Computed values

At the r2SCAN on PBEsol geometries level, randomly distributed substitutional Mg on Cu sites in copper (Fm-3m) (12.0 defects per 100 lattice sites) shows a DOS at E_F of 0.27 states/(eV atom).